Calculated properties

At the r²SCAN+rVV10 level, the band of the O-H stretch of weakly hydrogen-bonded OH bonded to Si (one mode per cell) at the reacting site before the step Si-O-H* + HfCl4 → Si-O-HfCl3* + HCl (earlier: SiCl4 binds at O-H and loses Cl as HCl, then H2O replaces the grafted group's Cl with OH, releasing HCl (three times)) on α-cristobalite SiO2(101) with 4.9 single silanols per nm² (1.6 nm² cell) shows an avg. bond length (stretching bonds) of 0.965 angstrom, a Cartesian interatomic force constant along the bond of 48.7 eV/Å² and a H···O H-bond distance of 2.57 angstrom.